Simulation summary

Calculations on Li<sub>6</sub>CoCl<sub>8</sub> Suzuki phase with HSE06 yield a calculated band gap of 4.41 eV. Calculations on Zr<sub>3</sub>O<sub>3</sub>N<sub>2</sub> (Cmc2<sub>1</sub>) with HSE06 yield a calculated band gap of 4.08 eV. Calculations on BiCr<sub>2</sub>SbO<sub>8</sub> (Cmmm) with HSE06 yield a calculated band gap of 1.90 eV. With HSE06, we obtain for AgSnCl<sub>6</sub> (C2/m) a calculated band gap of 1.60 eV. With HSE06, we obtain for NaPu2Cl8 (C2/m) a calculated band gap of 0.33 eV. Calculations on Ba<sub>2</sub>HfS<sub>4</sub> (I4/mmm) with HSE06 yield a calculated band gap of 1.63 eV. Calculations on HgInTeI (P3m1) with HSE06 yield a calculated band gap of 1.46 eV. With r²SCAN, we obtain for BaRuIrB<sub>2</sub> (I-4m2) a calculated band gap of 0.00 eV.